First-principles data

crystal, case, theory, remark, result
"hydroxylated wurtzite ZnO(0001), with 5.6 bridging OH per nm²", "reaction O-In(NMe2)2* + H2O → O-In(NMe2)(OH)* + HNMe2 (co-reactant's ligand exchange; following O-H* + In(NMe2)3 → O-In(NMe2)2* + HNMe2; the grafted In is bonded to one O and one OH of the surface), 1.08 nm² cell", r2SCAN+rVV10, the polar slab has an unscreened field; the reference surface relaxed to a lower form, "r(In-O), bond formed, in the product geometry 2.22 Å"
"hydroxylated (111) surface of bixbyite-type In2O3, bearing 3.4 bridging OH groups per square nanometre", "reaction OH* + HCOOH → O2CH* + H2O (surface group's replacement), 1.78 nm² cell", r2SCAN+rVV10, the product isn't quite the equation's, "r(In-O), bond formed, in the product geometry 2.22 Å"
"hydroxylated HfO2(-111) of the monoclinic phase, with 2.3 terminal and 2.3 bridging OH groups per nm²", "reaction O-InMe2* + H2O → O-InMe(OH)* + CH4 (co-reactant's ligand exchange; following O-H* + InMe3 → O-InMe2* + CH4; the grafted In is bonded to one O and one OH of the surface), 1.31 nm² cell", r2SCAN+rVV10, -, length of the new indium–oxygen bond in the reaction product 2.13 Å